[TM] Mg₂Y₂CuAu₃ (I4mm): formation energy from the elements = -0.48 eV atom⁻¹
[PET-OMAD-S (machine-learned potential)] MgSnSb₂ (I4̄2d): formation energy from the elements = -0.10 eV atom⁻¹
[r2SCAN+D3(BJ)] SbAsTe₂Se (Cm): formation energy from the elements = -0.09 eV atom⁻¹
[DFT-LDA] CuNiH₃ (Pm3̄m): formation energy from the elements = 0.03 eV atom⁻¹
[HSE06 hybrid DFT] Y2Sc2AlN5 (Immm): formation energy from the elements = -1.63 eV atom⁻¹
[DFT-LDA] Zn₃Be₃Se₅Te (P3m1) (remark: doubtful: it includes the strain energy of another functional's geometry): formation energy from the elements = -0.62 eV atom⁻¹
[PET-MAD-S 1.6 (machine-learned potential)] LaYCu₂Ge₂ (P3̄m1): formation energy from the elements = -0.78 eV atom⁻¹
[r2SCAN meta-GGA] Mg2Pb2SSe3 (P3m1): formation energy from the elements = -0.97 eV atom⁻¹